crystal; symmetry; case; theory; remark; result
Pd2MgCa2; Immm; (001) biaxial strain, ε = +0.8%; HSEsol; -; "density of states N(E) averaged over approximately E_F ± 0.2 eV 0.348 states/eV per atom; strain energy per atom 0.924 meV per atom; mean in-plane stress σ_∥ (positive = tensile) 0.888 GPa"
Ti2MoHfN4; Pmm2; -; hybrid DFT (HSE06); -; density of states N(E) averaged over approximately E_F ± 0.2 eV 0.247 states/eV per atom
LiAu4; I4/mmm; -; r²SCAN+D4+SOC; -; density of states N(E) averaged over approximately E_F ± 0.2 eV 0.269 states/eV per atom
Pb; Fm-3m; -; BEEF-vdW; -; "density of states N(E) averaged over approximately E_F ± 0.2 eV 0.540 states/eV per atom; ⟨v_F⟩ 13.08 10⁵ m/s"
Si5C3; R3m; -; DFT-PBEsol; -; density of states N(E) averaged over approximately E_F ± 0.2 eV 0.208 states/eV per atom
Al3V2; C2/m; uniaxially strained by +2% along [001], zero transverse strain; DFT (LDA); -; density of states N(E) averaged over approximately E_F ± 0.2 eV 0.431 states/eV per atom
AuSrAs; P-6m2; -; DFT-PBEsol; -; "density of states N(E) averaged over approximately E_F ± 0.2 eV 0.252 states/eV per atom; ⟨v_F⟩ 3.886 10⁵ m/s"
NiNb3; Pm-3n; lattice fixed to that of Nb3Pt; DFT (LDA); -; "density of states N(E) averaged over approximately E_F ± 0.2 eV 1.206 states/eV per atom; maximum local spin moment 0.000 μ_B"
Ag3Al5; P2/m; -; vdW-DF2; -; density of states N(E) averaged over approximately E_F ± 0.2 eV 0.347 states/eV per atom
WHg3N4; I-42m; -; DFT-PBEsol; -; density of states N(E) averaged over approximately E_F ± 0.2 eV 0.144 states/eV per atom
YPtAuAg; I-4m2; -; DFT (LDA); -; "density of states N(E) averaged over approximately E_F ± 0.2 eV 0.327 states/eV per atom; ⟨v_F⟩ 6.097 10⁵ m/s"
Mo3Nb2Hf; Amm2; lattice fixed to that of TiNb2Mo3; HSE12s; -; density of states N(E) averaged over approximately E_F ± 0.2 eV 0.756 states/eV per atom
GaCuNiLa; R3m; under uniaxial strain of +3% in the [1-100] direction; DFT (r2SCAN); -; "density of states N(E) averaged over approximately E_F ± 0.2 eV 0.674 states/eV per atom; ⟨v_F⟩ 3.988 10⁵ m/s; strain energy per atom 5.530 meV per atom; σ (uniaxial, tension positive) 3.046 GPa"
ScNbFe4; F-43m; -; vdW-DF-cx; -; "density of states N(E) averaged over approximately E_F ± 0.2 eV 1.060 states/eV per atom; spin polarization P close to the Fermi level -19.62 %; maximum local spin moment 1.599 μ_B"
Ti2SSe2Te; P3m1; -; hybrid DFT (HSE06); -; density of states N(E) averaged over approximately E_F ± 0.2 eV 0.180 states/eV per atom
TiZrHfSe6; P312; 2 GPa; rVV10; -; density of states N(E) averaged over approximately E_F ± 0.2 eV 0.198 states/eV per atom
CsCl-type cobalt monosilicide; -; -; hybrid DFT (HSE06); -; "density of states N(E) averaged over approximately E_F ± 0.2 eV 0.099 states/eV per atom; spin polarization P close to the Fermi level 48.65 %; maximum local spin moment 1.085 μ_B"
Sr2Si3Al; P-6m2; on the lattice of Sr2Ga3Al; r²SCAN+SOC; doubtful; density of states N(E) averaged over approximately E_F ± 0.2 eV 0.449 states/eV per atom
WFr2OCl5; I4mm; -; SG4; doubtful: the average over energy may be far from the value at the Fermi level itself, and can even change the other way; density of states N(E) averaged over approximately E_F ± 0.2 eV 0.508 states/eV per atom
W2Ti; P-3m1; -; AM05; -; "density of states N(E) averaged over approximately E_F ± 0.2 eV 1.043 states/eV per atom; ⟨v_F⟩ 3.866 10⁵ m/s"
AlNiSb; F-43m; -; DFT-PBEsol; -; "density of states N(E) averaged over approximately E_F ± 0.2 eV 0.286 states/eV per atom; ⟨v_F⟩ 6.957 10⁵ m/s"
AuSr2; Pnnm; -; hybrid DFT (HSE06); -; density of states N(E) averaged over approximately E_F ± 0.2 eV 0.550 states/eV per atom
AlV3Nb2; R-3m; (11-20) biaxial strain, ε = -2.4%; DFT (LDA); -; density of states N(E) averaged over approximately E_F ± 0.2 eV 1.058 states/eV per atom
ordered Al0.5Ga0.5; R-3m; -; DFT-PBEsol; -; "density of states N(E) averaged over approximately E_F ± 0.2 eV 0.397 states/eV per atom; ⟨v_F⟩ 14.13 10⁵ m/s; isotropically averaged Drude plasma energy 12.53 eV; Drude plasma frequency for light polarized in the basal plane 12.36 eV; unscreened plasma frequency along c 12.86 eV; direction-averaged resistivity scaling figure of merit (ρ_0λ) 5.072 10⁻¹⁶ Ω m²"